aqueous cleavage of the Si-N bond of Si(SiH3)(NH2)2-NHSiH3 (a cluster model of silicon-rich nitride) by HF with H3O⁺, 3 further explicit waters, etchant at 1 mol/L, its parts already together, associative path; r²SCAN-D4/SMD//B3LYP-D4 (remark: this method missed its lab check; the change with temperature is unreliable; probably overstates the barrier, as another protonated group would leave first; ωB97M-V's Si-N barriers are far below those from measured etch rates); log10 of the pseudo-first-order Eyring rate constant per bond in s⁻¹ at 80 °C and 1 mol/L preassociated etchant 8.2
breaking of the B–O bond in the [B(OH)F2-OSiH3]⁻ cluster model of borosilicate glass by aqueous OH⁻, 3 further explicit waters, etchant at 1 mol/L, dissociative path; LC-ωPBE-D3(BJ)/SMD//B3LYP-D4 (remark: this method missed its lab check; the change with temperature is unreliable; continuum solvation is poor at so high a charge); log10 of the pseudo-first-order Eyring rate constant per bond in s⁻¹ at 80 °C and 1 mol/L etchant -4.1
aqueous F⁻ attack on cluster-modeled low-k organosilicate (SiF3-CH3) with Si-C bond rupture, 2 further explicit waters, etchant at 1 mol/L, associative path; LC-ωPBE-D3(BJ)/SMD//B3LYP-D4 (remark: this method missed its lab check; the change with temperature is unreliable); log10 of the pseudo-first-order Eyring rate constant per bond in s⁻¹ at 80 °C and 1 mol/L etchant -6.2
the aqueous cleavage of the Y-O bond of YCl2(H2O)-OY(OH)2(H2O) (a cluster model of Y2O3) by acid hydrolysis with H3O⁺, 3 further explicit waters, etchant at 1 mol/L, hydrolysis; r²SCAN-D4/SMD//B3LYP-D4 (remark: this method missed its lab check; the change with temperature is unreliable; the metal has fewer neighbors than in many solids, so may react far more easily than its film; the metal may hold too few waters; ωB97M-V's barriers on metals are below measured ones; forms with a further bridge, which can be much lower, were left out); log10 of the pseudo-first-order Eyring rate constant per bond in s⁻¹ at 80 °C and 1 mol/L etchant 5.2; log10 of the pseudo-first-order Eyring rate constant per bond in s⁻¹ at 160 °C and 1 mol/L etchant 6.3
the aqueous cleavage of the Si-C bond of SiF3-CH3 (a cluster model of a low-k organosilicate) by HF2⁻, 1 further explicit water, etchant at 1 mol/L, associative path; PBE0-D3(BJ)/SMD//B3LYP-D4 (remark: this method missed its lab check; the change with temperature is unreliable; B3LYP-D4 and ωB97M-V disagree, so the saddle may be misplaced; with so few waters the separated reactants lie too high, so the etchant seems too reactive); log10 of the pseudo-first-order Eyring rate constant per bond in s⁻¹ at 80 °C and 1 mol/L etchant -8.1
HF attack with Si–N bond breaking at the Si(OH)2-NH site of a Si(OH)2NH(SiH2NH) ring cluster representing silicon nitride in aqueous medium, 3 further explicit waters, etchant at 1 mol/L, direct path with no adduct; LC-ωPBE-D3(BJ)/SMD//B3LYP-D4 (remark: this method missed its lab check; the change with temperature is unreliable; ωB97M-V's Si-N barriers are far below those from measured etch rates); log10 of the pseudo-first-order Eyring rate constant per bond in s⁻¹ at 80 °C and 1 mol/L etchant 4.5
rupture of the SiF-Si backbond by OH⁻ in an aqueous medium at a dimer of Si(100) modeled as a Si9 cage with H termination, 3 further explicit waters, etchant at 1 mol/L, associative path; LC-ωPBE-D3(BJ)/SMD//B3LYP-D4 (remark: this method missed its lab check; the change with temperature is unreliable); log10 of the pseudo-first-order Eyring rate constant per bond in s⁻¹ at 80 °C and 1 mol/L etchant 4.8
Si–O scission in Si(OH)2F-OH(aq) by F⁻(aq), 3 further explicit waters, etchant at 1 mol/L, associative path; PBE0-D3(BJ)/SMD//B3LYP-D4 (remark: this method missed its lab check; the change with temperature is unreliable); log10 of the pseudo-first-order Eyring rate constant per bond in s⁻¹ at 80 °C and 1 mol/L etchant 0.4